Task: estimate the r2SCAN+rVV10 with HSE06 band edges result for a Si vacancy in AgGaSiSe4 in I-4, no. 82 (remark: further charges may be stable).
Answer: transition level above valence band (+2/+1) 0.76 eV, transition level below conduction band (+2/+1) 1.88 eV, transition level above valence band (+1/0) 0.79 eV, transition level below conduction band (+1/0) 1.85 eV, transition level above valence band (0/-1) 1.21 eV and transition level below conduction band (0/-1) 1.43 eV

Task: estimate the HSE06 hybrid DFT result for a C atom occupying a N lattice site in AlN (remark: C_N(+4) may not be converged).
Answer: transition level above valence band (+4/+1) 0.26 eV and transition level below conduction band (+4/+1) 5.33 eV

Q: What does PBE0 give for a pair made of a S atom occupying an O lattice site and a Ga atom occupying a Si lattice site in α-quartz SiO2 (remark: Ga_Si–S_O(+3) has rearranged away from the named sites; Ga_Si–S_O(+3) may not be converged)?
A: The transition level above valence band (+3/+2) is 1.09 eV.

Task: estimate the r2SCAN with HSE06 band edges result for a native N interstitial in Sr3P6O6N8 in P-3, no. 147 (remark: further charges may be stable).
Answer: transition level above valence band (-1/-3) 2.18 eV and transition level below conduction band (-1/-3) 3.83 eV

Task: estimate the HSE06 hybrid DFT result for a Co atom occupying a Mg lattice site in Mg3WN4 in Pmn2_1, no. 31 (Wyckoff position 4b at (0.25, 0.33, 0.5)).
Answer: transition level above valence band (+1/0) 0.99 eV, transition level below conduction band (+1/0) 3.84 eV, transition level above valence band (0/-1) 4.02 eV and transition level below conduction band (0/-1) 0.80 eV

Task: estimate the r2SCAN with HSE06 band edges result for Sr on Ga's site in Sr3Ga2P4 in C2/c.
Answer: transition level above valence band (+1/-1) 0.47 eV and transition level below conduction band (+1/-1) 1.30 eV

Q: What does PBE0 give for a pair made of a Hf atom occupying a Zr lattice site and a Ge atom occupying a Zr lattice site in monoclinic ZrO2?
A: The transition level above valence band (+1/0) is 0.97 eV and the transition level above valence band (0/-2) is 4.09 eV.

Task: estimate the HSE06 hybrid DFT result for N on O's site in GaAl3O6 in R-3 (site 18f at 0.01 0.71 0.37) (remark: further charges may be stable).
Answer: transition level above valence band (+3/+2) 1.11 eV, transition level below conduction band (+3/+2) 5.77 eV, transition level above valence band (+2/0) 1.33 eV, transition level below conduction band (+2/0) 5.56 eV, transition level above valence band (0/-1) 2.60 eV and transition level below conduction band (0/-1) 4.28 eV

Q: What does r2SCAN+rVV10 with HSE06 band edges give for a F atom occupying an O lattice site in MoO3-II (2e site (0.6, 0.25, 0.18)) (remark: further charges may be stable)?
A: The transition level above valence band (+1/0) is 2.13 eV and the transition level below conduction band (+1/0) is 1.16 eV.

Task: estimate the HSE06 hybrid DFT result for a Hg vacancy in HgZnSe2 in Pna2_1, no. 33 (remark: further charges may be stable).
Answer: transition level above valence band (+2/0) 0.33 eV, transition level below conduction band (+2/0) 0.74 eV, transition level above valence band (0/-2) 0.49 eV and transition level below conduction band (0/-2) 0.58 eV

Task: estimate the PBE0 result for a pair made of an Al vacancy and a N atom occupying an O lattice site in theta-Al2O3 in C2/m, no. 12 (remark: N_O–v_Al(-3) may not be converged; N_O–v_Al(-4) may not be converged; N_O–v_Al can rearrange into a lower defect).
Answer: transition level above valence band (-3/-4) 4.35 eV

Task: estimate the r2SCAN with HSE06 band edges result for As vacancy in Ca3Ge2As4 in P21/c (site 4e at 0.0 0.56 0.75) (remark: further charges may be stable).
Answer: transition level above valence band (+1/0) 1.18 eV and transition level below conduction band (+1/0) 0.04 eV

Q: What does DD-RSH-CAM give for Sr on the Zn site in Sr2ZnO3 in Pnma, no. 62?
A: The transition level above valence band (+2/+1) is 0.35 eV, the transition level below conduction band (+2/+1) is 5.43 eV, the transition level above valence band (+1/0) is 1.33 eV and the transition level below conduction band (+1/0) is 4.44 eV.

Q: What does r2SCAN with HSE06 band edges give for Sr on Ga's site in wurtzite GaN in P63mc (remark: further charges may be stable)?
A: The transition level above valence band (0/-1) is 0.92 eV and the transition level below conduction band (0/-1) is 2.28 eV.

Task: estimate the r2SCAN+rVV10 with HSE06 band edges result for a Mg vacancy in Mg2Sn2As3P in C2, no. 5.
Answer: transition level above valence band (+2/+1) 0.26 eV, transition level below conduction band (+2/+1) 1.23 eV, transition level above valence band (+1/0) 0.55 eV, transition level below conduction band (+1/0) 0.94 eV, transition level above valence band (0/-2) 0.69 eV and transition level below conduction band (0/-2) 0.79 eV

Task: estimate the r2SCAN+rVV10 with HSE06 band edges result for a F atom occupying a Se lattice site in Mg3ZnSe4 in P-43m, no. 215 (remark: further charges may be stable).
Answer: transition level above valence band (+1/-1) 2.67 eV and transition level below conduction band (+1/-1) 0.58 eV